When a (110)-oriented Co2PtCu2 surface in Immm (film thickness 6.3 Å) is calculated with r2SCAN, the DOS within ~0.2 eV of EF is 0.592 states/eV per atom, the spin polarisation in the vicinity of the Fermi level is -45.86 % and the highest spin moment of any atom is 2.074 μB. We ran vdW-DF2 on a (001)-oriented SrMnZrN3 surface in P21/m (film thickness 14.6 Å) and found that its DOS within ~0.2 eV of EF is 0.368 states/eV per atom, its spin polarisation in the vicinity of the Fermi level is -0.08 % and its highest spin moment of any atom is 1.310 μB.